Simulation summary

Within r2SCAN+rVV10, a slab model of the orthorhombic Pca21 HfO2 (101) surface (free-standing, 8 cation layers) (polar along c, each face carrying 1 H2O per 36 Å² surface cell) (remark: not checked against measurements) is found to have an energy of the crystal that it was cut from relative to the bulk monoclinic (P21/c) phase of 44.8 meV per cation.